Computed values

Calculations on an O atom (bonded to 1 Ga and 2 Zn at 1.83 to 1.98 Å) in a-In–Ga–Zn–O with cation ratio In:Ga:Zn = 1:1:4 (defect-free, quenched sample 2) with HSE06 on r2SCAN geometries (remark: such values missed their lab check; a learned potential made the glass) yield a quadrupole coupling C_Q of ¹⁷O of -2.81 MHz.

With DFT (r2SCAN), we obtain for the Cr_Hf defect in orthorhombic hafnia (HfO2) [#29] a local moment on the Cr atom (charge +1, in its PAW sphere) of 1.13 μB, a local moment on the Cr atom (charge 0, in its PAW sphere) of 1.93 μB, a local moment on the Cr atom (charge -1, in its PAW sphere) of 2.67 μB, a local moment on the Cr atom (charge -2, in its PAW sphere) of 3.36 μB and a local moment on the Cr atom (charge -4, in its PAW sphere) of 3.34 μB.

Calculations on the removal of one surface atom as ZrCl4(g) on initially adsorbate-free monoclinic ZrO2(-111) after uptake of 10.5 HCl per nm² (1.33 nm² cell) with r2SCAN+rVV10 (remark: not checked against measurements; a rebuilt layer, which a real surface needn't reach; an upper bound) yield a removal energy (at the easiest site found, with any ligands taken from the surface) of 2.67 eV.

Calculations on the gas-phase dissociative electron attachment e⁻ + SiEt(NMe2)3 → SiEt(NMe2)2⁻ + NMe2 with r2SCAN-D4//ωB97X-D3(BJ) (remark: not checked against measurements) yield a thermochemical threshold energy at 0 K of 2.94 eV.

Calculations on TiCl4 on 1 ML OH-capped 4H-SiC(0001) (one OH atop each top Si) (coverage 1.02 per nm², intact) with rev-vdW-DF2//r2SCAN+rVV10 (remark: not checked against measurements; an idealized termination) yield an adsorption energy (negative if bound) of -0.34 eV.

With B3LYP-D4/C-PCM, we obtain for the first transition state in the aqueous cleavage of the Zn-O bond of Zn(OH)(H2O)2-OSn(OH)3 (a cluster model of an oxide of In, Ga, Zn or Sn, such as IGZO or ITO) by oxalic acid (3 further explicit waters, etchant at 1 mol/L, a path on which the metal first binds the new group; at this point: Zn-O forms) a Zn-O distance (bond to the leaving group) of 1.970 Å, a magnitude of the imaginary frequency of 84 cm-1, a Zn-O distance (forming bond) of 2.892 Å and an angle between the forming bond and the bond to the leaving group of 93 degrees.

With r2SCAN+rVV10, we obtain for a free-standing (11-20) film of 6 cation layers cut from α (corundum, R-3c) Al2O3 (indexed on a 4.8 × 4.8 × 13.0 Å cell, with 2 × (O replaced by NH) on each face per 36 Å² cell) (remark: not checked against measurements) a mean bond length in cation layer 1 (counted from the surface, mean of both faces) of 1.876 Å, a mean bond length in cation layer 2 (counted from the surface, mean of both faces) of 1.904 Å and a mean bond length in cation layer 3 (counted from the surface, mean of both faces) of 1.898 Å.

With HSE06 ΔSCF on r2SCAN geometries, we obtain for a Ga atom (neighbours O at 1.89, 1.90, 1.95, 1.95 and 2.04 Å; nearest metal In at 3.26 Å) in amorphous In-Ga-Zn oxide (In:Ga:Zn = 10:1:1) (defect-free, quenched sample 3) (remark: not checked against measurements; a learned potential made the glass) a core-level Ga 2p binding-energy shift (relative to its element's mean in the defect-free film) of 0.02 eV.

Calculations on the reaction Ta(CH3O)(NH)* → Ta(CH3O)* + NH* on N-terminated ε-TaN(10-11) with harmonic transition-state theory on RPBE//rev-vdW-DF2 (remark: the saddle has no imaginary mode on a rigid slab) yield a log10 of the forward rate constant in s⁻¹ (200 °C) of 3.4, a log10 of the forward rate constant in s⁻¹ (300 °C) of 5.0, a log10 of the forward rate constant in s⁻¹ (400 °C) of 6.1 and a log10 of the backward rate constant in s⁻¹ (300 °C, per site at unit coverages) of 7.2.

With RPBE//rev-vdW-DF2, we obtain for Al(N(CH3)2)_ads → Al_ads + N(CH3)2_ads on Al3Ta(110) (Al termination) an activation barrier from the adsorbed reactant of 0.26 eV.

Calculations on the reaction Si-N + H2O → Si-OH + H-N of one molecule with one Si-N bond in amorphous-phase Si4O5N2 (at one 1.75 Å bond picked for a low transition state, with the attacked Si bonded to 2 O and 2 N, and the leaving N to 3 Si at angles of 115° and 129° to the bond) with r2SCAN+rVV10 (remark: a learned potential made the glass; the attacked bond doesn't fully break) yield a zero-point correction to the transition-state energy (relative to the free gas and the empty glass) of 0.00 eV and a zero-point correction to the reaction energy (from the free gas and the empty glass) of 0.14 eV.

With hybrid DFT (HSE06), we obtain for wurtzite ZnO doped with Mg (25% of all cation sites), with the dopants restricted to alternating c-planes (stress-free, Zn36Mg12O48 cell, single domain) (remark: the same calculation in r2SCAN+rVV10 missed its lab check) a piezoelectric constant d33 of 11.5 pm/V, a piezoelectric constant d31 of -5.3 pm/V, a piezoelectric constant d15 of -9.4 pm/V and a piezoelectric constant d33,f of a clamped film (along c) of 6.26 pm/V.

With rev-vdW-DF2, we obtain for substrate-free 1L 2H-MoS2 with one K adatom (remark: depends on the cell's size; not checked against measurements) a formation energy when neutral (from bcc K) of -0.90 eV.

With HSE06 on r2SCAN geometries, we obtain for an O atom (bonded to 2 Ga and 1 Zn; 3.68 Å from the defect) at interstitial H (charge -1; as a hydroxyl; nearest metals Zn at 2.5 Å, In at 2.7 Å, In at 2.7 Å, Zn at 3.1 Å and In at 3.3 Å) in amorphous InGaZnO4 of low density (5.24 g/cm³) (remark: such values missed their lab check; a learned potential made the glass; it may ionize in a larger cell; metals trap two of the electrons, and in HSE06 such forms are almost never as stable as charge +1; includes a lasting rearrangement of the glass) a quadrupole coupling C_Q of ¹⁷O of 5.58 MHz.

With r2SCAN + one-dimensional multiphonon theory with HSE06 coupling, we obtain for the Sb_Si-H_i complex in diamond cubic silicon (net spin 0 μB at charge +2 and 1 μB at charge +1) (remark: one charge is never the lowest (negative U); the pair isn't bound at some charges; other routes probably dominate; such values missed their lab check badly, and real capture can be far faster) a direct multiphonon capture cross-section at 300 K (hole capture at charge +1) of 1e-21 cm².

Calculations on Si solute in hexagonal rhenium (Re) [#194] with DFT (r2SCAN) (remark: this method missed its lab check on differences between solutes) yield an equilibrium activation energy of diffusion by vacancies, from its most stable site of 4.52 eV.